[HSE06+D3] AlCdGaTe4 (I-4, tetragonal): heat of formation = -0.5 eV/atom
[r2SCAN] NbAu5Cd (Cm): calculated band gap = 0.0 eV
[r2SCAN+rVV10] GeNa2Pd3 (R-3m, rhombohedral), (10-11) facet: E_surf = 1.1 J/m²
[r2SCAN+rVV10] Lu2HgS4 (P2/c): V/N = 25 Å^3/atom
[r2SCAN] CCl2LiTh2 (P-3m1, trigonal): calculated band gap = 0.0 eV
[r2SCAN] CdP2S6Sn (P-31c, trigonal): heat of formation = -0.4 eV/atom
[r2SCAN] O4SnTi (I41md, tetragonal): magnetization M = 0.0 μB/atom
[r2SCAN] BC3PSi3 (P3m1, trigonal), (10-12) facet (remark: may be polar): E_surf = 2.9 J/m²
[HSE (33% exact exchange) with Kumagai-Oba correction] ZnTe with P impurities at 10^19.8 cm⁻³, grown at 1000 °C under conditions corresponding to 0.3 on a scale from anion-poor (0) to anion-rich (1): acceptor binding energy = 0.0447 eV
[r2SCAN+rVV10] Ba2NaPt (P3m1, trigonal): magnetization M = 0.0 μB/atom
[Quantum ESPRESSO (PBE, equivalent core)] H–Si–NH–Si(O)–H dimer under −1% strain: N 1s binding energy shift = -0.33 eV
[HSE06] BaLu2Se4 (Pnma, orthorhombic): calculated band gap = 2.1 eV
[r2SCAN] Cu4GdY (Imm2, orthorhombic): density = 7.78 g/cm³, energy above the convex hull of competing phases = 0 meV atom⁻¹, E_coh = 4.18 eV/atom, electronic DOS g(EF) = 0.62 per eV per atom
[r2SCAN+rVV10] CaO3Se (R-3, rhombohedral): density = 3.63 g/cm³, energy above the convex hull of competing phases = 120 meV atom⁻¹, E_coh = 4.65 eV/atom
[HSE (32% exact exchange)] Al30Ga18N48:Sn at a strain of −1%: excess energy over the unstrained binary constituents = 25 meV per cation
[PBE barriers and bonds in kinetic Monte Carlo] Cu on Pd(100) at −2% strain, at 405 K and 0.02 ML/s: log10 of the number of islands per cm² = 12.11, exposed seed area fraction after 1 ML of deposition = 0.360 %